## the reaction CH3N(CH3)CH2C(CH3)O* → CH3N(CH3)CH2C(CH2)O* + H* on Cu(111)
rev-vdW-DF2 results
stretched C-H bond length in the TS geometry (bond breaking): 1.76 Å
magnitude of the imaginary frequency at the transition state in the rigid-slab approximation: 724 1/cm
net adsorbate charge at the transition state from Bader analysis: -0.48 e
E_ZPE(TS) − E_ZPE(IS): -0.18 eV

## CH3CH2CH2(a) → CH3CHCH2(a) + H(a) on the Mo(321) facet
rev-vdW-DF2 results
stretched C-H bond length in the TS geometry (bond breaking): 1.55 Å
magnitude of the imaginary frequency at the transition state in the rigid-slab approximation: 794 1/cm
net adsorbate charge at the transition state from Bader analysis: -0.59 e
E_ZPE(TS) − E_ZPE(IS): -0.12 eV

## surface decomposition of CH3CH(CH3)CH3* to CH3CH(CH2)CH3* + H* on the Al termination of Al3Ti(110)
rev-vdW-DF2 results
stretched C-H bond length in the TS geometry (bond breaking): 1.65 Å
magnitude of the imaginary frequency at the transition state in the rigid-slab approximation: 1181 1/cm
net adsorbate charge at the transition state from Bader analysis: -0.95 e
E_ZPE(TS) − E_ZPE(IS): -0.18 eV

## cyclo[CH(O)CH2CH2CHCHCH2CH2CH]* + O* → cyclo[CCH2CH2CH(O)CHCH2CH2CH]* + OH* on Rh(211)
rev-vdW-DF2 results
stretched C-H bond length in the TS geometry (bond breaking): 1.41 Å
H–O distance in the transition state, forming bond: 1.25 Å
magnitude of the imaginary frequency at the transition state in the rigid-slab approximation: 1622 1/cm
net adsorbate charge at the transition state from Bader analysis: -1.08 e
E_ZPE(TS) − E_ZPE(IS): -0.18 eV

## dissociation of adsorbed CH2CHCH into adsorbed CH2CHC and H on the Co/Si-terminated CoSi(100) surface
rev-vdW-DF2 results
stretched C-H bond length in the TS geometry (bond breaking): 1.56 Å
magnitude of the imaginary frequency at the transition state in the rigid-slab approximation: 775 1/cm
net adsorbate charge at the transition state from Bader analysis: -1.38 e
E_ZPE(TS) − E_ZPE(IS): -0.17 eV

## H transfer from Ru(acac)2* to the Ru(0001) surface to give Ru(CH3C(O)CHC(CH2)O)(acac)* + H*, acac: acetylacetonate
rev-vdW-DF2 results
stretched C-H bond length in the TS geometry (bond breaking): 1.40 Å
magnitude of the imaginary frequency at the transition state in the rigid-slab approximation: 730 1/cm
net adsorbate charge at the transition state from Bader analysis: -1.32 e
E_ZPE(TS) − E_ZPE(IS): -0.14 eV

## reaction Ti(CH3)2Cp2* → Ti(cyclo[CCHCHCHCH])(CH3)2(Cp)* + H* on Si-terminated TiSi(210) (axes b < c < a)
rev-vdW-DF2 results
stretched C-H bond length in the TS geometry (bond breaking): 1.53 Å
magnitude of the imaginary frequency at the transition state in the rigid-slab approximation: 469 1/cm
net adsorbate charge at the transition state from Bader analysis: -0.75 e
E_ZPE(TS) − E_ZPE(IS): -0.19 eV

## the reaction CH2CH* → C2H2* + H* on Al-terminated θ-CuAl2(001)
rev-vdW-DF2 results
stretched C-H bond length in the TS geometry (bond breaking): 1.82 Å
magnitude of the imaginary frequency at the transition state in the rigid-slab approximation: 592 1/cm
net adsorbate charge at the transition state from Bader analysis: -2.28 e
E_ZPE(TS) − E_ZPE(IS): -0.16 eV

## CH3CHCH2(a) → CH2CHCH2(a) + H(a) on the Ir(111) facet
rev-vdW-DF2 results
stretched C-H bond length in the TS geometry (bond breaking): 1.45 Å
magnitude of the imaginary frequency at the transition state in the rigid-slab approximation: 746 1/cm
net adsorbate charge at the transition state from Bader analysis: 0.07 e
E_ZPE(TS) − E_ZPE(IS): -0.11 eV

## surface decomposition of HCO* to CO* + H* on the Si termination of CoSi2(111)
rev-vdW-DF2 results
stretched C-H bond length in the TS geometry (bond breaking): 1.25 Å
magnitude of the imaginary frequency at the transition state in the rigid-slab approximation: 467 1/cm
net adsorbate charge at the transition state from Bader analysis: -0.49 e
E_ZPE(TS) − E_ZPE(IS): -0.13 eV

## CHC(C)NH2(a) → CC(C)NH2(a) + H(a) on the Co(0001) facet
rev-vdW-DF2 results
stretched C-H bond length in the TS geometry (bond breaking): 1.70 Å
magnitude of the imaginary frequency at the transition state in the rigid-slab approximation: 756 1/cm
net adsorbate charge at the transition state from Bader analysis: -0.91 e
E_ZPE(TS) − E_ZPE(IS): -0.14 eV

## CH2C(CH)C(CH2)CH2* → CH2C(CH2)C(CH)CH* + H* step on ruthenium/silicon-terminated CsCl-type RuSi(110)
rev-vdW-DF2 results
stretched C-H bond length in the TS geometry (bond breaking): 1.74 Å
magnitude of the imaginary frequency at the transition state in the rigid-slab approximation: 737 1/cm
net adsorbate charge at the transition state from Bader analysis: -1.86 e
E_ZPE(TS) − E_ZPE(IS): -0.13 eV